DFT results

We ran transition-state theory on r2SCAN+rVV10 on the reaction O-H* + HfI4 → O-HfI3* + HI at a full inhibitor layer of (dimethylamino)trimethylsilane (bound by SiMe3(NMe2) + H* → SiC3H9* + C2H7N; 2.5 per nm²) on non-crystalline HfO₂ with 6.7 surface OH groups per square nanometer (1.19 nm² cell, gas at 10 Pa) (remark: not checked against measurements; one patch of a glass that a learned potential made; with estimated vibrations) and found that its log10 of the first-order rate constant for desorption of the gaseous product in s⁻¹ at 250 °C is 12.3 and its log10 of the reaction probability at 250 °C is -9.9. When the reaction O-H* + Ir(acac)3 → O-Ir(acac)2* + Hacac (Ir(acac)3 = tris(acetylacetonato)iridium) at a full inhibitor layer of (dimethylamino)trimethylsilane (bound by SiMe3(NMe2) + H* → SiC3H9* + C2H7N; 0.7 per nm²) on methylated a-SiO₂ slab modeling SiOCH, bearing 2.8 Si-CH₃ groups and 1.4 OH groups per nm² (1.45 nm² cell, gas at 10 Pa) is calculated with transition-state theory on HSE06-D3(BJ)//r2SCAN+rVV10 (remark: not checked against measurements; one patch of a glass that a learned potential made; the slab may have a lower form; with estimated vibrations), the log10 of the first-order rate constant for desorption of the gaseous product in s⁻¹ at 250 °C is 3.6 and the log10 of the reaction probability at 250 °C is -24.2.